Simulation summary

At the ωB97M-V/SMD//B3LYP-D4 with no outer waters level, [Pd(CH$_3$N$_5$)(OH)(H$_2$O)$_2$]⁺(aq) (square planar, singlet, ligand bound by 1 ring N, protonated at ring N; ligand, in any protonation state: 5-aminotetrazolate) shows an intrinsic atomic orbital charge on Pd of 0.97 e, an intrinsic atomic orbital charge on the 5-aminotetrazolate ligand of 0.25 e, a mean intrinsic atomic orbital charge per water ligand of 0.16 e, an intrinsic atomic orbital charge on the hydroxide ligand of -0.54 e and an intrinsic atomic orbital charge on the most positive H of 0.447 e.
According to ωB97M-V/SMD//B3LYP-D4 with no outer waters, the [Pd(C$_3$H$_4$N$_2$)(H$_2$O)$_3$]2+ cation in aqueous media (square planar, singlet, ligand bound by 1 ring N, protonated at ring N; ligand, in any protonation state: pyrazole) has an intrinsic atomic orbital charge on Pd of 1.04 e, an intrinsic atomic orbital charge on the pyrazole ligand of 0.33 e, a mean intrinsic atomic orbital charge per water ligand of 0.21 e and an intrinsic atomic orbital charge on the most positive H of 0.457 e.
According to ωB97M-V/SMD//B3LYP-D4 with no outer waters, [Pd(C$_6$H$_4$N$_3$)(H$_2$O)$_3$]⁺(aq) (square planar, singlet, ligand bound by 1 ring N; ligand, in any protonation state: benzotriazole) has an intrinsic atomic orbital charge on Pd of 1.01 e, an intrinsic atomic orbital charge on the benzotriazole ligand of -0.51 e, a mean intrinsic atomic orbital charge per water ligand of 0.17 e and an intrinsic atomic orbital charge on the most positive H of 0.449 e.
At the ωB97M-V/SMD//B3LYP-D4 with no outer waters level, aqueous [Pd(NO3)(OH)(H2O)2] (square planar, singlet, ligand bound by 1 O; ligand, in any protonation state: nitrate) shows an intrinsic atomic orbital charge on Pd of 1.00 e, an intrinsic atomic orbital charge on the NO3 ligand of -0.72 e, a mean intrinsic atomic orbital charge per water ligand of 0.15 e, an intrinsic atomic orbital charge on the hydroxide ligand of -0.58 e and an intrinsic atomic orbital charge on the most positive H of 0.448 e.